Computed values

formula & symmetry & case & theory & surface energy [J/m²] \\
\hline
(010)-oriented Zr$_{5}$FePt$_{2}$ surface & No. 55 & 10.3 Å film & GGA-PBEsol & 1.81 \\